- SnGaAl4La3O14 (space group C2, no. 5): GW (G₀W₀@r2SCAN) calculated energy gap 6.23 eV
- HgZn3S3Te (space group P3m1), P substituting for Te, 1 in 4: r2SCAN+D4 (remark: doubtful: the moment doesn't fit the electron count, so bands are partly filled on this k-mesh) total spin moment per cell 0.556 μB, largest local magnetic moment (spin contribution) 0.092 μB
- intermetallic Ca2AuGa (space group Amm2, no. 38): DFT (PBEsol) DOS within ~0.2 eV of E_F 0.807 states/eV per atom, Fermi velocity averaged over the Fermi surface 4.160 10⁵ m/s, arithmetic mean of the Voigt and Reuss shear moduli 16.72 GPa, Hill-averaged Young's modulus 44.47 GPa, Poisson's ratio from the Hill-averaged bulk and shear moduli 0.330, polycrystalline longitudinal elastic wave velocity v_l 3.381 km/s
- gold copper silicide AuCuSi (space group F-43m, no. 216), (110) surface, t_film = 10.1 Å: DFT (r2SCAN) E_vac − E_F 4.72 eV
- Cd3Mg2SeTe4 (space group R3m, no. 160): DFT (PBEsol) wavenumber of the lowest-lying optical phonon at the Brillouin zone centre (negative if imaginary) 19.88 cm⁻¹
- In4P2AsSb (space group P3m1, no. 156), (11-20) surface, t_film = 10.7 Å: DFT (r2SCAN) specific surface energy 0.45 J m-2
- barium gadolinium oxide BaGd2O4 (space group Fd-3m, no. 227), neutral vacant Ba site, periodic cell with 28 atoms: DFT (PBEsol) mean radial shift ⟨Δr⟩ of the defect's first neighbours (negative if inward) 0.104 angstrom, maximum host-atom displacement Δr_max 0.107 angstrom
- Ti2SiAsTe2 (space group P-4m2), sheet, 1 layer: r2SCAN-L DOS within ~0.2 eV of E_F 0.344 states/eV per atom
- Al3In5As6Sb2 (space group P1, no. 1), neutral antisite Sb on the In sublattice (site 5 of 5), periodic cell with 32 atoms: PBE0 calculated widest band gap in the vicinity of the Fermi level 0.809 eV, calculated gap between the highest occupied and lowest unoccupied levels 0.809 eV
- ordered PbSe0.4Te0.6 (space group Fmmm, no. 69), Au atom occupying a Pb lattice site (next to 5 Se and 1 Te), sublattice concentration 1/15: hybrid DFT (HSE06) calculated widest band gap in the vicinity of the Fermi level 0.924 eV, calculated gap between the highest occupied and lowest unoccupied levels 0.000 eV
- intermetallic BaSr2Mg (space group C2/m, no. 12): DFT (r2SCAN) DOS within ~0.4 eV of E_F 1.078 states/eV per atom
- scandium bismuth oxide Sc6BiO12 (space group R-3, no. 148): hybrid DFT (HSE06) DOS within ~0.4 eV of E_F 0.428 states/eV per atom
- La5Si2Te (space group Fmmm, no. 69), neutral vacant La site (site 2 of 3), 32-atom cell, chemical potentials of the pure elements: hybrid DFT (HSE06) (remark: doubtful: it includes the strain energy of another functional's geometry) energy of formation 1.05 eV
- intermetallic Ti2NbRu6Al3 (space group P-3m1, no. 164), (10-10) surface, t_film = 3.7 Å: rev-vdW-DF2 DOS within ~0.2 eV of E_F 1.028 states/eV per atom
- magnesium nickel boride Mg2Ni3B (space group R-3m, no. 166), neutral antisite Ni on the Mg sublattice, periodic cell with 24 atoms: hybrid DFT (HSE06) DOS within ~0.4 eV of E_F 0.367 states/eV per atom
- Ta2MoPt (space group P4/mmm): EAM (force field) atomic volume 17.1 Å^3/atom
- ZrSnS4 (space group C2/m), sheet, 1 layer: TASK hole effective mass (harmonic mean over directions) 0.415 m₀
- zirconium gold tin carbide Zr4AuSnC2 (space group P-6m2, no. 187): DFT (r2SCAN) DOS within ~0.4 eV of E_F 0.506 states/eV per atom
- titanium tungsten molybdenum carbide Ti2WMoC3 (space group P1, no. 1), Hf atom occupying a Ti lattice site (site 2 of 2), sublattice concentration 1/8: hybrid DFT (HSE06) DOS within ~0.4 eV of E_F 0.289 states/eV per atom
- ZrRhAs (space group Pnma), (010) surface, 5.9 Å film: WC E_vac − E_F 4.25 eV
- ordered W1.5Mo1.5Al (space group R32, no. 155), neutral vacant Mo site, 32-atom cell, chemical potentials of the pure elements: DFT (PBEsol) energy of formation 3.66 eV
- Pb3SSeTe (space group P21/m, no. 11), (110) surface, t_film = 7.7 Å: WC conduction band minimum below the vacuum level 3.36 eV
- intermetallic Mg5Ga4Al4 (space group P-1, no. 2), neutral vacant Mg site (4-fold site), 26-atom cell, chemical potentials of the pure elements: hybrid DFT (HSE06) (remark: doubtful: it includes the strain energy of another functional's geometry) energy of formation 1.20 eV
- Pt6Ni2Al (space group C2/m): DFT (r2SCAN) length of lattice vector a 8.444 angstrom, lattice constant b 3.889 angstrom, cell parameter along the c axis 8.060 angstrom, mass per unit volume 17.12 g cm⁻³, mean distance to the closest neighbouring atom 2.594 angstrom, lattice angle β of the conventional cell 105.4 degrees